DFT results

Task: estimate the r²SCAN+rVV10 result for TaV3Se8 (space group P-6m2).
Answer: heat of formation -0.87 eV atom⁻¹

Q: What does r²SCAN+U give for Y7TiGeW7O32 (space group P1)?
A: The heat of formation is -2.85 eV atom⁻¹.

Q: What does r2SCAN give for BaBe3B (space group P63/mmc, No. 194)?
A: The heat of formation is 0.14 eV atom⁻¹.

Q: What does r²SCAN+rVV10 give for half-Heusler HfPdSn (space group F-43m)?
A: The heat of formation is -0.79 eV atom⁻¹.